Simulation summary

Compound & Space group & Case & Functional & Sn Bader charge q (ground state) [e] & Change in Sn Bader charge relative to the perfect crystal [e] \\
\hline
rutile SnO2 & P42/mnm & Al on Sn's site, charge -1, atom: Sn with 6 O at 2.05 to 2.10 Å, 3.1 Å from the defect & DFT-r2SCAN & 2.56 & -0.02 \\